Computed values

RuRh (space group Cmmm, orthorhombic), same cell size and shape as RuAg by PBE -> average DOS within approximately ±0.2 eV of the Fermi level 1.765 states/eV per atom, ⟨vF⟩ 4.010 10⁵ m/s, electron spin polarization in an energy window around EF -9.25 %, maximum site-projected spin moment 0.598 μ_B
cupric oxide (CuO), ultrathin sheet, ΔL/L0 = +2.4% along the in-plane direction orthogonal to a shortest lattice vector, other dimensions clamped by PBEsol -> average DOS within approximately ±0.2 eV of the Fermi level 0.449 states/eV per atom, σ2D (uniaxial, tensile positive) 2.502 N/m